Computed values

Task: estimate the r2SCAN ΔSCF on r2SCAN+rVV10 geometries result for a C atom (bonded to H, 2 C and N; one of 2 alike) of intact adsorbed SiH3(NiPr2) on dehydrated a-SiO2 surface carrying free OH groups (1.4 per nm²) alongside strained, exposed Si atoms (θ = 0.69 nm⁻²) (remark: its lab check passed, but had no case like this; one small patch, and a learned potential made the glass; the surface is metastable, as it has a lower form; at best metastable, as a reacted form is lower).
Answer: BE(C 1s) relative to E_vac of the surface prior to adsorption (single-line experimental calibration) 291.88 eV

Q: What does r2SCAN ΔSCF on r2SCAN+rVV10 geometries give for a C atom (in C8H25N4Sn; bonded to 3 H and N; one of 8 alike) of reacted Sn(NMe2)4 (turned into C8H25N4Sn (with H from the slab, on Hf and O)) on hydroxylated (-111) surface of monoclinic HfO2 with 2.3 terminal and 2.3 bridging OH groups per nm² (θ = 0.76 nm⁻²) (remark: its lab check passed, but had no case like this; other products may be lower)?
A: The BE(C 1s) relative to E_vac of the surface prior to adsorption (single-line experimental calibration) is 290.56 eV.

Task: estimate the r2SCAN ΔSCF on r2SCAN+rVV10 geometries result for a C atom (in C2F3O2; bonded to 2 O and C, and to Si of the surface) of reacted CF3COOH (split into C2F3O2 (on Si) and H (on Si)) on bare Si(100) p(2×2) surface with tilted dimers (θ = 0.85 nm⁻²) (remark: other products may be lower).
Answer: BE(C 1s) relative to E_vac of the surface prior to adsorption (single-line experimental calibration) 292.09 eV

Task: estimate the r2SCAN ΔSCF on r2SCAN+rVV10 geometries result for a C atom (bonded to 2 C, and to 2 Ru of the surface) of intact adsorbed 3-hexyne on Ru(0001) surface with a monolayer of hydrogen adsorbed at fcc hollow sites (θ = 0.99 nm⁻²) (remark: its lab check passed, but had no case like this; at best metastable, as a reacted form is lower; a bond of the surface opens).
Answer: C 1s XPS peak position on a Fermi-referenced binding-energy scale calibrated with one measured line 283.73 eV

Q: What does PBEsol ΔSCF on r2SCAN+rVV10 geometries give for a C atom (bonded to 3 H and C) of intact adsorbed BuSH on bare Mo(110) surface (θ = 0.89 nm⁻²) (remark: its lab check passed, but had no case like this; at best metastable, as a reacted form is lower; the hole is probably overscreened in this small cell)?
A: The C 1s XPS peak position on a Fermi-referenced binding-energy scale calibrated with one measured line is 284.96 eV.